Calculated properties

ordered Hf₀.₅Zr₀.₅O₂ [Pc], Sr(Hf)–Y(Zr) complex, polar orthorhombic phase, Hf and Zr in alternate (001) planes, charge -1, atom: Sr with 8 O at 2.34 to 2.92 Å, part of the defect / r2SCAN ΔSCF (remark: such values missed their lab check, which had only other elements) / Sr 3d XPS chemical shift vs. Sr on the Hf site (q = -2): 1.21 eV / Sr 3d initial-state CLS vs. Sr_Hf (q = -2): 1.19 eV / core-hole screening contribution to the Sr 3d binding-energy shift with respect to substitutional Sr_Hf with charge -2: 0.02 eV
the gas-phase dissociative ionization e⁻ + MnCp(CO)2(PF3) → MnCp(CO)2 + PF3⁺ + 2 e⁻ / ωB97M-V//ωB97X-D3(BJ) (remark: not checked against measurements; the double hybrid and the other functionals disagree; a ground state's spin is unsure) / thermochemical onset at 0 K: 13.23 eV
Ti on the Si sublattice at the Σ5 (310)[001] symmetric tilt GB of NiSi₂ with the fluorite structure, Si-site substitution at the site of greatest compression, GB area per solute 0.92 nm² / DFT-r2SCAN (remark: not checked against measurements) / energy change on moving the solute from a substitutional site in bulk NiSi₂ to the segregation site: 0.29 eV
NiSi [Pnma], As-O pair (As on Si's site and O off-centre on a vacant Ni site), MnP type structure, 96-site supercell, 4.59 Å apart, on lattice sites 3.48 Å apart, sharing no host neighbours, O beside 3 Si / PBEsol on rescaled r2SCAN geometries (remark: not checked against measurements; may include binding to the vacancy beside O) / pair binding energy (positive when binding is favorable): -0.026 eV
single Fe adatom on the Au(111) surface / transition-state theory on RPBE with r2SCAN+rVV10's prefactor (remark: the same calculation in r2SCAN+rVV10 missed its lab check on barriers; only a scale, as the barrier is under 3 kT) / single-path hopping rate in the most favourable direction at 100 °C: 2.1e+11 s⁻¹ / single-path hopping rate in the most favourable direction at 250 °C: 4.4e+11 s⁻¹ / single-path hopping rate in the most favourable direction at 400 °C: 6.8e+11 s⁻¹
V_Si near the interface of HfO₂ over SiO₂ on Si(001), 4-fold Si-coordinated site in Si, 1.7 Å away from interface 1, where the upper Si(001) face meets SiO₂ / TASK (remark: one site in one model; a nearby site is lower; a lower state of another sort isn't counted; the defect moves or rebonds away from this site; includes a wider rearrangement of the stack; the same calculation in HSE06 missed its lab check) / effective electron correlation energy, U_eff, of the defect in charge state +1: 0.20 eV / effective electron correlation energy, U_eff, of the defect in charge state 0: 0.39 eV
amorphous In-Ga-Zn oxide (In:Ga:Zn = 5:1:6), Zn atom (bonded to 4 O; to 5 O without the defect; 3.72 Å from the defect) at an O vacancy holding two H (charge 0; as two H on metals; the missing O was bonded to 4 Zn; nearest metals Zn at 1.9 Å, Zn at 1.9 Å, Zn at 1.9 Å, Zn at 2.2 Å and Ga at 3.5 Å) / DFT-r2SCAN (remark: such values missed their lab check; a learned potential made the glass) / ⁶⁷Zn quadrupole coupling constant (C_Q): -14.7 MHz / EFG tensor asymmetry: 0.81
the reaction 1/2 [RhCl(CO)2]2(g) + 1/2 H2O2(g) → Rh(s) + 2 CO(g) + 1/2 O2(g) + HCl(g) / r2SCAN+rVV10//rev-vdW-DF2 (remark: this method missed its lab check, putting depositions too far uphill) / electronic contribution to the reaction energy: 2.48 eV / reaction free energy at 200 °C with each gas at 1 bar: 0.62 eV / reaction free energy at 300 °C with each gas at 1 bar: 0.28 eV / reaction free energy at 400 °C with each gas at 1 bar: -0.06 eV
amorphous indium zinc oxide with an atomic In:Zn ratio of 1:2, Zn atom (bonded to 4 O; 3.35 Å from the defect) at an O vacancy (charge +2; the missing O was bonded to 1 In and 3 Zn; nearest metals Zn at 2.0 Å, Zn at 2.1 Å, Zn at 2.5 Å, In at 2.8 Å and In at 2.9 Å) / LAK on r2SCAN geometries (remark: such values missed their lab check; a learned potential made the glass; includes a lasting rearrangement of the glass) / ⁶⁷Zn quadrupole coupling constant (C_Q): 13.0 MHz
beta-Si₃N₄ [P6₃/m], Mg(Si)–Ti(Si) complex, μ_tot(q = 0) = 0 μB, μ_tot(q = -1) = 1 μB, q = -1 in a metastable atomic configuration / DFT-HSE06 (remark: such values missed their lab check) / reorganization energy in charge state -1, from the optimized geometry of charge state 0: 3.10 eV
the gas-phase silylation TaBr5 + Si2Cl6 → Ta(SiCl3)Br4 + SiBrCl3 / PBE0-D3(BJ)//ωB97X-D3(BJ) (remark: not checked against measurements; an atom bridges the metal and another atom in the product) / reaction enthalpy ΔHr (298 K): 32.7 kJ mol⁻¹
amorphous InGaZnO_x (In/Ga/Zn molar ratio 2/1/3), O atom (bonded to 1 In, 1 Ga and 2 Zn; 3.46 Å from the defect) at interstitial H (charge -1; as H on metal; nearest metals Zn at 1.6 Å, Zn at 1.7 Å, Zn at 2.8 Å, Zn at 2.8 Å and Ga at 3.0 Å) / LAK on r2SCAN geometries (remark: such values missed their lab check; a learned potential made the glass; usually not the lowest form at this charge) / C_Q (e²qQ/h) of ¹⁷O: 1.58 MHz
clean GaAs(001)-c(4×4)α, reaction Si2H6(g) → SiH3* + SiH3* (dissociative adsorption; SiH3 goes to the Ga atom and SiH3 to the As atom) at the two atoms of one dimer (bare Ga and bare As), the dimer is the middle one of its block, 1.28 nm² cell / r2SCAN+rVV10 (remark: this method missed its lab check on barriers) / activation energy from the adsorbed state: 1.20 eV / transition-state energy relative to the separated reactants: 0.66 eV / energy barrier of the reverse step: 1.56 eV / energetic span δE, max(Ej − Ei) with state j after state i: 1.20 eV
pyridine adsorbed on GaN(0001), with three F for every four top Ga atoms, not dissociated, surface concentration 0.95E14 cm-2 / RPBE-D3//r2SCAN+rVV10 (remark: not checked against measurements; the slab has an unscreened polarization field; a bond of the surface opens) / adsorption energy (negative if bound): -1.87 eV
an extra La atom in amorphous TaC, relaxed from the largest voids, mean over sites / RPBE on r2SCAN geometries (remark: the same calculation in r2SCAN missed its lab check; a learned potential made the glass; some hops end in hardly any well; the glass settled further at some sites; other atoms move most in some hops; some hops don't start from their lowest state; single hops understate the barrier to diffusion) / minimum migration energy for one hop: 2.11 eV
amorphous InGaZnO_x (In/Ga/Zn molar ratio 1/4/1), O atom (bonded to 2 Ga and 1 Zn; 2.73 Å from the defect) at interstitial H (charge -1; as a hydroxyl; nearest metals Ga at 2.3 Å, Zn at 2.6 Å, Ga at 2.6 Å, In at 2.8 Å and Zn at 2.9 Å) / DFT-r2SCAN (remark: such values missed their lab check; a learned potential made the glass; metals trap two of the electrons, and in HSE06 such forms are almost never as stable as charge +1; includes a lasting rearrangement of the glass) / C_Q (e²qQ/h) of ¹⁷O: 5.64 MHz / EFG tensor asymmetry: 0.83
missing N atom near the interface of a Si₃N₄ film on Si(001), distance from interface 1 into the amorphous Si₃N₄: 0.3 Å / HISS (remark: one site in one model; shallow levels aren't counted; the defect moves or rebonds away from this site) / charge state of lowest formation energy over the whole Si band gap: 1 e
splitting of surface-bound SiH₂I₂ into adsorbed SiHI₂ and one hydrogen adatom on the silicon-terminated (110) face of Mo₃Si precovered with 8.9 chlorine atoms per square nanometer, surface cell area 1.35 nm² / harmonic transition-state theory on rev-vdW-DF2 (remark: this method missed its lab check on clean surfaces' barriers; the barrier may be too high, as the path starts above the reactants' lowest state; the surface itself rearranges; the layer rearranges into a higher form than its reference, and a lower one may exist) / log10 of the reactive sticking coefficient at 300 °C, neglecting site blocking by the layer: -23.0
gas-phase dissociation AuMe3(PMe3) → AuMe2(PMe3) + CH3 / CCSD(T)//ωB97X-D3(BJ) (remark: not checked against measurements) / BDE at 0 K: 2.50 eV
zircon (ZrSiO₄), Vac(Zr) center, net magnetization 1 μB (q = -3), 0 μB (q = -4) / DFT-r2SCAN (remark: one charge is never the lowest (negative U); such energies were too low in their lab check) / vertical emission energy for radiative capture of an electron by the defect in charge state -3: 3.20 eV / E_opt (vertical), electron photoionization to the conduction band from charge -4: 4.56 eV / vertical transition energy for radiative hole capture, initial charge state -4: 0.68 eV / vertical photoionization energy for hole emission from charge state -3: 2.03 eV
amorphous In-Ga-Zn oxide (In:Ga:Zn = 2:1:1), In atom (bonded to 5 O; 3.45 Å from the defect) at an O vacancy with one H 2.9 Å away (charge -1; as H on metal; the missing O was bonded to 2 In, 1 Ga and 1 Zn; the metals nearest to the vacant site are Ga at 1.6 Å, In at 1.9 Å, Zn at 2.3 Å, In at 2.3 Å and Zn at 3.0 Å) / DFT-r2SCAN (remark: not checked against measurements; a learned potential made the glass; it may ionize in a larger cell; metals trap two of the electrons, and in HSE06 such forms are almost never as stable as charge +1; without the cell's charged background, about 0.2 eV higher per unit of positive charge; with the core hole its sign may differ) / initial-state In 1s core-level binding energy shift relative to the In average in the defect-free film: -0.04 eV / In 1s BE shift (initial state only, same atom, defective minus pristine): -0.27 eV
protonolysis reaction NbCl₂F₃(g) + HCl(g) → NbCl₃F₂(g) + HF(g) / r2SCAN-D4//ωB97X-D3(BJ) (remark: the same calculation in ωB97M-V missed its lab check on activation energies; the saddle lies below the separated products) / ΔH‡(298 K) relative to separated reactants on the singlet surface: 12.0 kJ mol⁻¹
monoclinic HfO2 [P21/c], Lu on Hf's site next to W on Hf's site, charge +1, atom: Lu with 7 O at 2.13 to 2.35 Å, part of the defect / r2SCAN ΔSCF (remark: such values missed their lab check, which had only other elements) / Lu 4d XPS chemical shift vs. Lu on the Hf site (q = -1): 0.58 eV / Lu 4d initial-state CLS vs. Lu_Hf (q = -1): 0.60 eV / core-hole screening contribution to the Lu 4d binding-energy shift with respect to substitutional Lu_Hf with charge -1: -0.02 eV
Pca21-phase HfO₂ with lanthanum on 6.25% of its cation sites, 1.56% of its O sites vacant to compensate and a further 3.12% vacant without compensation, zero stress, one Hf₃₀La₂O₆₁ SQS supercell, coherent switching path through the t-phase / r2SCAN+rVV10 (remark: an electronic state is unsure; the tetragonal structure is distorted) / mean distance moved by the anions relative to the cations: 0.513 Å / average dynamical charge per anion along the switching path: -1.87 e
the aqueous cleavage of the Si-O bond of Si(OSiH3)F2-OSiH3 (a cluster model of SiO2) by HF2⁻, 4 further explicit waters, etchant at 1 mol/L, an alternative to the lowest path found, associative path / r2SCAN-D4/SMD//B3LYP-D4 (remark: this method missed its lab check) / Gibbs free energy barrier at 25 °C (largest rise from the reactants or any preceding minimum): 27.2 kJ mol⁻¹
a 6-layer stack of MoS2 in AbA BcB AbA CaC BcB CaC stacking, sites lettered from the bottom, anions in capitals / rev-vdW-DF2 (remark: not checked against measurements) / out-of-plane distance between the interfacial atomic planes of layers 1 and 2 from the bottom: 3.016 Å / out-of-plane distance between the interfacial atomic planes of layers 2 and 3 from the bottom: 3.015 Å / out-of-plane distance between the interfacial atomic planes of layers 3 and 4 from the bottom: 3.015 Å / out-of-plane distance between the interfacial atomic planes of layers 4 and 5 from the bottom: 3.016 Å / out-of-plane distance between the interfacial atomic planes of layers 5 and 6 from the bottom: 3.017 Å
oxygen vacancy near the a-La₂O₃/a-SiO₂ interface, a-SiO₂ side, 0.3 Å from interface 1, local coordination 2 La + 1 Si / DFT-r2SCAN (remark: one site in one model; not converged with the cell's size; the same calculation in HSE06 missed its lab check) / E(+2/0) − EV, with EV of amorphous La₂O₃: 1.79 eV
O/H:Ge(100)-(2×1) (one H on every dimer atom, 0.8 O nm⁻²), 1.28 nm² surface cell / r2SCAN+rVV10 / mean QTAIM (Bader) atomic charge in the starting surface, surface Ge subsequently bonded to 1 added O: 0.31 e / ⟨q_Bader⟩ after modification, surface Ge coordinated by 1 added O: 0.65 e / pre-modification average Ge–Ge back-bond distance (bonds that remain unbroken) at surface Ge sites that bind 1 added O: 2.463 Å / mean d(Ge–Ge) of intact back bonds, post-modification, surface Ge with 1 added O: 2.471 Å
CH₃I adspecies on the Al termination of NiAl(100) / optB88-vdW//rev-vdW-DF2 (remark: the same calculation in rev-vdW-DF2 missed its lab check on binding energies) / harmonic ΔG_ads at 200 °C, 10 Pa: 0.32 eV / harmonic ΔG_ads at 300 °C, 10 Pa: 0.54 eV / harmonic ΔG_ads at 400 °C, 10 Pa: 0.75 eV
the gas-phase abstraction GaF3 + GeH3 → GaF2 + GeH3F / transition-state theory with Eckart tunneling on CCSD(T)//ωB97X-D3(BJ) (remark: this method's rates of abstraction were about tenfold off measurements; overstated, as the saddle lies below the reactants; its basis overbinds saddles with such heavy atoms, so the barrier is probably too low) / log10 k at 100 °C (high-pressure limit, k in cm³ molecule⁻¹ s⁻¹): -13.3 / log10 k at 200 °C (high-pressure limit, k in cm³ molecule⁻¹ s⁻¹): -13.2 / log10 k at 300 °C (high-pressure limit, k in cm³ molecule⁻¹ s⁻¹): -13.2 / log10 k at 400 °C (high-pressure limit, k in cm³ molecule⁻¹ s⁻¹): -13.1
diffusion of the interstitial O along the coincidence interface of tetragonal WSi2(110) with Si-terminated 3C-SiC(111), commensurate 4:9 interface supercell, rotated 0.2°, SiC strained -1.7%/-2.5% / DFT-PBEsol (remark: the same calculation in r2SCAN missed its lab check; an idealized interface) / migration barrier Em, [1̄11] direction: 1.90 eV / in-plane migration barrier perpendicular to [1̄11]: 1.90 eV / lowest activation energy for migration along the boundary minus that in the bulk: 0.94 eV / migration barrier in the easiest direction minus the bulk's, plus the segregation energy: -3.20 eV
monolayer WS₂ with an adsorbed Re_4 cluster, putative global minimum, unreacted with the surface / r2SCAN+rVV10 (remark: this method missed its lab check; the intact adatom is only metastable; rests on an intact structure that is metastable against reacting with the surface; the program warned about an electronic state) / energy cost of splitting off one atom as an isolated adatom: 4.52 eV